Simulation summary

Within LAK ΔSCF on r²SCAN geometries, a W atom (bonded to 1 N at 1.90 Å, 1 O at 1.94 Å and 5 W at 2.61 to 3.27 Å; bonded to the added N; in the electrode's outer plane that the polarization points towards) at interstitial N (in the electrode's outer plane that the polarization points towards) in a stack of orthorhombic Hf0.5Zr0.5O2 between W(001) electrodes with 6.0 more O per nm² (remark: atoms' shifts narrowly missed their lab check; one small model of the interface; the stack has a lower, rebuilt form; atoms move off their sites) is found to have a W 4f binding energy shift with respect to the same atom without the defect of 0.48 eV.